DFT results

| crystal | space group | system | theory | result | measured |
|---|---|---|---|---|---|
| SnPtS$_{4}$ | P3m1, #156 | - | r2SCAN+D3(BJ) | Hill-averaged shear modulus G$_{H}$ 26.62 GPa; Young's modulus (Voigt–Reuss–Hill average) 66.18 GPa; elastic tensor component C$_{11}$ 166.1 GPa; elastic tensor component C$_{12}$ 46.54 GPa; elastic tensor component C$_{13}$ 15.63 GPa | - |
| Ru$_{2}$GeSi | P2$_{1}$/m, #11 | - | PET-OMat-S (machine-learned potential) | Hill-averaged shear modulus G$_{H}$ 87.89 GPa; Young's modulus (Voigt–Reuss–Hill average) 228.9 GPa; VRH Poisson's ratio 0.302; speed of sound (longitudinal, polycrystalline) 5.943 km/s; speed of sound (shear waves, polycrystal) 3.165 km/s; Debye temperature (elastic) 433.4 K | - |
| NaLiHgTe$_{2}$ | P$\bar{4}$m2, #115 | - | PET-OMAD-S (machine-learned potential) | Hill-averaged shear modulus G$_{H}$ 11.76 GPa; Young's modulus (Voigt–Reuss–Hill average) 31.08 GPa; elastic tensor component C$_{11}$ 47.22 GPa; elastic tensor component C$_{12}$ 15.02 GPa; elastic tensor component C$_{13}$ 22.87 GPa; elastic tensor component C$_{33}$ 45.17 GPa | - |
| CsCl-type NiTi | - | - | PET-OMat-S (machine-learned potential) | Hill-averaged shear modulus G$_{H}$ 32.61 GPa; Young's modulus (Voigt–Reuss–Hill average) 91.39 GPa; elastic tensor component C$_{11}$ 179.0 GPa; elastic tensor component C$_{12}$ 141.8 GPa; elastic tensor component C$_{44}$ 47.54 GPa | Young's modulus = 83 GPa (austenite), C11 = 180 GPa (B2), C12 = 150 GPa (B2), C44 = 40 GPa (B2); NiTi (phase not stated): shear modulus = 27 GPa (parent (austenite) phase) |
| InSe | Fm$\bar{3}$m, #225 | in the unit cell of InTe | MACE-MPA-0 (machine-learned potential) | Hill-averaged shear modulus G$_{H}$ 5.94 GPa; Young's modulus (Voigt–Reuss–Hill average) 16.52 GPa; elastic tensor component C$_{11}$ 26.67 GPa; elastic tensor component C$_{12}$ 24.15 GPa; elastic tensor component C$_{44}$ 14.34 GPa | - |
| Ba$_{2}$ZrNbO$_{6}$ | P4/mmm, #123 | - | SevenNet-0 (machine-learned potential) | Hill-averaged shear modulus G$_{H}$ 74.81 GPa; Young's modulus (Voigt–Reuss–Hill average) 192.6 GPa; elastic tensor component C$_{11}$ 271.8 GPa; elastic tensor component C$_{12}$ 88.28 GPa; elastic tensor component C$_{13}$ 90.32 GPa; elastic tensor component C$_{33}$ 276.8 GPa | - |
| Ga3Al3N4As2 | Pmm2 | - | PET-OMat-S (machine-learned potential) | Hill-averaged shear modulus G$_{H}$ 58.45 GPa; Young's modulus (Voigt–Reuss–Hill average) 150.5 GPa; VRH Poisson's ratio 0.287; Vickers hardness predicted by an empirical model 8.826 GPa; speed of sound (longitudinal, polycrystalline) 6.437 km/s; speed of sound (shear waves, polycrystal) 3.517 km/s | - |
| geikielite (MgTiO3) | R-3 | - | MACE-MPA-0 (machine-learned potential) | Hill-averaged shear modulus G$_{H}$ 85.57 GPa; Young's modulus (Voigt–Reuss–Hill average) 218.0 GPa; elastic tensor component C$_{11}$ 318.5 GPa; elastic tensor component C$_{12}$ 130.2 GPa; elastic tensor component C$_{13}$ 79.05 GPa; elastic tensor component C$_{33}$ 254.2 GPa | - |